We ran r2SCAN on the (111) surface of HfNbO3N [P21] and found that its surface energy γ is 1.4 J m⁻². When the (100) surface of Ca3PbSe4 [Pm-3m] is calculated with r2SCAN+rVV10, the surface energy γ is 0.5 J m⁻². When the orthorhombic BCuSe2 (120) surface [Pna2_1, #33] is calculated with r2SCAN, the surface energy γ is 0.3 J m⁻². We ran r2SCAN on the tetragonal AuInTe4Zn2 (110) surface [I-42m, #121] and found that its surface energy γ is 0.3 J m⁻². We ran r2SCAN on the trigonal GaIn2Pd2 (11-20) surface [P-3m1, #164] and found that its surface energy γ is 1.0 J m⁻². When the triclinic Ca2O12Pb2Ti3Zr (110) surface [P1, #1] is calculated with r2SCAN, the surface energy γ is 1.0 J m⁻². We ran r2SCAN on the cubic BaO3Ta (221) surface [Pm-3m, #221] and found that its surface energy γ is 1.3 J m⁻². When the tetragonal Mo5Re4Ti2W3 (110) surface [P4/mmm, #123] is calculated with PBEsol, the surface energy γ is 3.3 J m⁻².